Computed values

[GGA-PBEsol] germanium-I, Ga-O pair (Ga_{Ge}–O_{i}), charge -1, at the measured lattice, C1 point symmetry with approximate Cs: O–Ge separation averaged over 2 neighbours of the defect's oxygen atom (64-site supercell, single-k-point sampling) = 1.795 Å